First-principles data

[DFT-r2SCAN] SrAgSi in P-6m2: shear modulus G = 24 GPa, modulus of elasticity = 63 GPa
[r2SCAN+U] MnSO4·H2O in #15: shear modulus G = 21 GPa, modulus of elasticity = 55 GPa
[DFT-r2SCAN] Sr2LaSiCl3 in #123: shear modulus G = 25 GPa, modulus of elasticity = 61 GPa
[DFT-r2SCAN] ordered Cd0.1Zn0.9 in #187: shear modulus G = 28 GPa, modulus of elasticity = 73 GPa